1. TaWSSe3 (No. 164), Sb(Se) (site 2 of 3), substituted fraction x = 1/18: MS-PBEl (remark: doubtful: it includes the strain energy of another functional's geometry) substitutional energy 1.86 eV
2. Ba2Pt3CuGe4 (C222), Co substituting for Pt (4-fold site), 1 in 9: MACE-MPA-0 (machine-learned potential) substitutional energy 1.34 eV
3. Ti3C2Si MAX phase, Sb(Si), substituted fraction x = 1/8: r2SCAN substitutional energy 0.39 eV
4. MgHg2STe2 (No. 8), Se(Te) (next to 3 Hg and 1 Mg), substituted fraction x = 1/12: HSE06 (remark: doubtful: it includes the strain energy of another functional's geometry) substitutional energy -0.22 eV
5. ScGeTaO6 (No. 102), Ti(Sc), substituted fraction x = 1/4: r2SCAN substitutional energy 1.53 eV
6. Ag2In2STe3 (No. 5), As(S), substituted fraction x = 1/4: HSE06 (remark: doubtful: it includes the strain energy of another functional's geometry) substitutional energy 1.61 eV
7. Sr2SnI6 (strontium tin iodide) (No. 166), Bi(Sn), substituted fraction x = 1/4: LDA (remark: doubtful: it includes the strain energy of another functional's geometry) substitutional energy 1.39 eV
8. Ti-Ru-Rh-Al compound TiRuRhAl (No. 216), Ga(Al), substituted fraction x = 1/8: r2SCAN substitutional energy 0.61 eV
9. Y-Ag-Zn compound Y5AgZn2 (No. 69), Lu(Y) (15-fold site), substituted fraction x = 1/20: r2SCAN substitutional energy 0.08 eV
10. Cu3AsS4 (No. 215), W(Cu), substituted fraction x = 1/12: optPBE-vdW (remark: doubtful: it includes the strain energy of another functional's geometry) substitutional energy -0.36 eV
11. ScHf5N6 (scandium hafnium nitride) (No. 12), S(N) (site 1 of 2), substituted fraction x = 1/18: PBEsol substitutional energy 2.76 eV
12. InGa3P3Sb (No. 25), As(Sb), substituted fraction x = 1/4: HSE06 substitutional energy -0.67 eV
13. ε-elemental iron, Ag(Fe), substituted fraction x = 1/36: SevenNet-l3i5 (machine-learned potential) substitutional energy 1.66 eV
14. Mg2Hg4Se3Te3 (No. 1), Al(Hg) (site 3 of 4), substituted fraction x = 1/12: LDA (remark: doubtful: it includes the strain energy of another functional's geometry) substitutional energy -0.67 eV
15. Ti3Al (P63/mmc), Zn substituting for Ti, 1 in 18: r2SCAN substitutional energy 0.30 eV
16. Ta-Nb-Co-Cu compound TaNbCo3Cu (No. 160), W(Ta), substituted fraction x = 1/4: PBEsol substitutional energy 0.71 eV
17. SrZnO2 (strontium zincate) (No. 152), P(O), substituted fraction x = 1/18: PBEsol (remark: doubtful: this method may have relaxed the cell to another structure than the given one) substitutional energy 4.82 eV
18. Ta-Sn compound Ta3Sn (No. 223), Sb(Ta), substituted fraction x = 1/24: HSE06 substitutional energy 0.72 eV
19. BaScAgS2Se (No. 63), Co(Ag), substituted fraction x = 1/6: SevenNet-0 (machine-learned potential) substitutional energy -0.10 eV
20. Ga7AlN6P2 (P3m1), S substituting for P (next to 1 Al and 3 Ga), 1 in 8: PBEsol substitutional energy -0.49 eV
21. La-Pd-In compound La2Pd2In (No. 127), Ag(Pd), substituted fraction x = 1/12: LDA (remark: doubtful: it includes the strain energy of another functional's geometry) substitutional energy 1.06 eV
22. Zr-Au-Al compound Zr2AuAl2 (No. 127), Pt(Au), substituted fraction x = 1/8: r2SCAN+SOC substitutional energy -1.03 eV
23. Ag4HgGe2S7 (No. 9), Si(Ge) (site 1 of 2), substituted fraction x = 1/4: GAM (remark: doubtful: it includes the strain energy of another functional's geometry) substitutional energy -0.77 eV
24. MoN (molybdenum mononitride) (No. 194), Lu(Mo) (site 1 of 2), substituted fraction x = 1/16: SCAN (remark: doubtful: it includes the strain energy of another functional's geometry) substitutional energy -2.28 eV
25. Sr3ZnN (strontium zinc nitride) (No. 166), Ni(Zn), substituted fraction x = 1/7: HSE06 substitutional energy 1.06 eV
26. Ba2Zn2O2SeTe (No. 156), I(Se), substituted fraction x = 1/4: PET-OMat-S (machine-learned potential) substitutional energy 1.11 eV
27. Ir (iridium) (No. 139), Re(Ir), substituted fraction x = 1/36: rev-vdW-DF2 (remark: doubtful: it includes the strain energy of another functional's geometry) substitutional energy -0.74 eV
28. Ti-Nb-Rh compound Ti4Nb4Rh (No. 139), Ta(Nb), substituted fraction x = 1/12: rev-vdW-DF2 (remark: doubtful: it includes the strain energy of another functional's geometry) substitutional energy 0.08 eV
29. Li3SrNb4O12 (lithium strontium niobium oxide) (No. 204), S(O), substituted fraction x = 1/24: r2SCAN substitutional energy 4.08 eV
30. In3GaO6 (indium gallium oxide) (No. 148), Ge(Ga) (site 2 of 2), substituted fraction x = 1/4: MACE-MPA-0 (machine-learned potential) substitutional energy 0.66 eV
31. Ba-Hg compound BaHg2 (No. 74), Au(Hg), substituted fraction x = 1/16: r2SCAN+SOC (remark: doubtful: it includes the strain energy of another functional's geometry) substitutional energy -0.23 eV
32. Ti-Cu-Al compound TiCu2Al (No. 225), Ge(Ti), substituted fraction x = 1/8: SG4 substitutional energy 1.28 eV